HSE predicts that a pair made of a Cr interstitial and substitutional B in Si (charge +1, spin 2, about Cs symmetry, nucleus: Si with 4 Si at 2.36 to 2.42 Å and 1 Cr at 2.82 Å, 2.82 Å from the atom with the most spin, mean of 2 alike) has a Voronoi spin population of the atom of 0.037 electrons, a s-projected spin magnetization within the atom's PAW sphere of 0.001 electrons, a p-orbital spin population in the atom's PAW sphere of 0.007 electrons and an integrated d spin density inside the atomic PAW sphere of 0.002 electrons.
LAK with a full core hole on r²SCAN geometries gives an O atom (neighbours Ga at 1.93 Å (which has 4 O), Zn at 1.98 Å (5 O), Zn at 2.14 Å (4 O), In at 2.15 Å (6 O)) in InGaZnO4 in the amorphous state (quenched structure 3, no defects, broadening of 1 eV, energy axis shifted so the ZnO peak matches experiment) (remark: not checked against measurements; a learned potential made the glass) an oxygen K-edge photoabsorption cross section at peak 1 of 3 of 1.62 Mb, an O K-edge absorption cross section at the 2nd of 3 peaks of 0.66 Mb and a photoabsorption cross-section σ at the 3rd of 3 O K-edge peaks of 0.42 Mb.
HSE gives Os on Si's site in α-quartz SiO2 (P3221) (net spin 0 μB at charge 0 and 1 μB at charge -1, in a metastable form at charge -1) (remark: the spin is unsure; a lower electronic state was found; such values missed their lab check) a FWHM at 0 K of the luminescence from hole capture by a centre of charge -1 of 0.60 eV.
RPBE ΔSCF on r²SCAN+rVV10 geometries gives a surface Ru atom (bonded to 9 Ru, and to Si and Cl of the adsorbate; 0.2 Å above the adsorbate-free surface's top heavy atom; one of 3 alike) beside reacted Si2Cl6 (split into ClSi (on Ru), 3 × Cl (on Ru) and Cl2Si (on Ru)) on clean (0001) surface of ruthenium (adsorption density 0.99 nm⁻²) (remark: its lab check passed, but had no case like this; other products may be lower) a BE(Ru 3d5/2) relative to the Fermi edge with single-line experimental calibration of 279.73 eV and a Ru 3d5/2 core-level shift with respect to the substrate line of -0.26 eV.
HSE predicts that Al on Hf's site next to interstitial H in monoclinic HfO2 (P21/c) (charge +1, spin 1/2, about C1 symmetry, nucleus: O with 1 Al at 1.99 Å and 3 Hf at 2.21 to 2.61 Å, 2.47 Å from the atom with the most spin) (remark: a lower, rearranged state exists) has an isotropic part of the ¹⁷O hyperfine tensor of -21.4 MHz, an A_dip(¹⁷O) (A∥ = A_iso + 2A_dip) of -19.2 MHz, a ¹⁷O NQCC of -2.26 MHz, a nuclear quadrupole coupling asymmetry η of 0.86, a Voronoi spin population of the atom of 0.114 electrons and a s-projected spin magnetization within the atom's PAW sphere of 0.004 electrons.